Within MS0, SrCuSi [I41md] is found to have a density of states within about 0.2 eV of the Fermi energy of 0.472 states/eV per atom. MgTlSb [P4/nmm] was studied in N12-SX, where its calculated E_gap equals 0.38 eV. CuIn2PSe2 [I-4m2] was studied in r²SCAN, where its unit-cell edge length a equals 4.148 Å, its length of lattice vector c equals 17.43 Å, its theoretical density equals 5.340 g/cm³ and its nearest-neighbor distance averaged over all atoms equals 2.489 Å. Within PBEsol+D3(BJ), ordered Ba0.5Ca0.5Se [P63/mmc] is found to have a volume per atom of 28.7 Å3/atom. PtNiSe4 [P2/m] was studied in rVV10, where its calculated E_gap equals 0.00 eV. Within GGA-PBEsol, Na4GaICl4 [C2/m] is found to have a bulk elastic modulus of 23 GPa. YTaN2O [Ima2] was studied in SevenNet-0 (machine-learned potential), where its bulk elastic modulus equals 199 GPa. BaLa2InN [P4/mmm] was studied in GGA-PBEsol, where its ν (Hill average) equals 0.259, its longitudinal sound speed in the polycrystalline material equals 3.943 km/s, its shear sound speed (polycrystalline) equals 2.248 km/s and its Debye temperature from elastic constants equals 244.9 K. 2H-SnS2 [P-3m1] (+1.6% biaxial strain in the (10-10) plane) was studied in r2SCAN+D3(BJ), where its total energy per atom referenced to zero strain equals 2.937 meV per atom and its mean in-plane stress (negative in compression) equals 1.230 GPa. Within r2SCANh, Pb4SSe2Te [R3m] (+3% biaxial strain in the (11-20) plane) is found to have a volume per atom of 31.1 Å3/atom. MgZr3Pt2AuAl2 [Amm2] was studied in HSEsol, where its density of states within about 0.2 eV of the Fermi energy equals 0.221 states/eV per atom. Within r²SCAN, Y3AlN [Pm-3m] (+1.6% biaxial strain in the (111) plane, other dimensions held) is found to have a density of states within about 0.2 eV of the Fermi energy of 0.414 states/eV per atom, a Drude plasma energy ħω_p averaged over directions of 3.159 eV, an ab-plane unscreened plasma frequency of 3.155 eV, a Drude plasma energy ħω_p along the c axis of 3.168 eV, a ρ0λ averaged over transport directions of 22.47 10⁻¹⁶ Ω m² and an in-plane ρ0 × λ (⊥ c) of 22.49 10⁻¹⁶ Ω m².